[LDA] D in Cu with 3000 ppm Zr at 195 °C and +0.8 GPa (remark: positive pressure is hydrostatic tension): migration energy = 0.391 eV, E_b of the trap = 0.110 eV, log₁₀[D_app/(m² s⁻¹)] = -10.72